DFT results

Compound, Symmetry, Case, Theory, Surface energy per unit area [J m⁻²]
Rb4As2S5(010) surface, "Cc, no. 9", -, DFT (r2SCAN), 0.2
SrAg9Al2, I41/amd, (110) surface, DFT (r2SCAN), 0.9
SrZn2N2, P-3m1, (01-11) surface, DFT (r2SCAN), 0.9
tetragonal strontium nickel molybdate(001) surface, -, -, r2SCAN+U, 1.2
AgCu2SbTe4(116) surface, "I-4, no. 82", -, r2SCAN+rVV10, 0.4
Ba4In6O13(211) surface, "Iba2, no. 45", -, DFT (PBEsol), 0.9
Ti2AlSi3(001) surface, "Amm2, no. 38", -, DFT (r2SCAN), 1.6
Ti3NbAl2C2(10-10) surface, "P3m1, no. 156", -, DFT (r2SCAN), 2.1
metaarsenic acid(110) surface, "P21/c, no. 14", -, r2SCAN+rVV10, 0.2
Ga2SiS(110) surface, "I-42d, no. 122", -, DFT (r2SCAN), 0.8
Mn6Co6Ga3Ge(11-20) surface, "R3m, no. 160", -, DFT (r2SCAN), 1.9
Hf5ZrC4(001) surface, "C2/m, no. 12", -, DFT (r2SCAN), 2.2